{"compound": "Ru_Ni substitution at the Σ3 (112)[1-10] STGB in CsCl-type NiAl", "system": "solute coverage 2.49 atoms/nm²", "method": "r2SCAN", "minimum Ru-Al distance [angstrom]": 2.50, "minimum Ru-Ni distance [angstrom]": 2.88, "Bader charge of the Ru solute [e]": -3.29, "change in grain boundary normal expansion with respect to the clean boundary [angstrom]": 0.05}
{"compound": "ruthenium substituted on the Cu sublattice at the symmetric (101)[010] tilt grain boundary in θ-CuAl2", "system": "solute coverage 1.08 atoms/nm²", "method": "r2SCAN", "remark": "a lower structure of the clean boundary exists", "minimum Ru-Al distance [angstrom]": 2.41, "minimum Ru-Cu distance [angstrom]": 2.50, "change in grain boundary normal expansion with respect to the clean boundary [angstrom]": 0.05}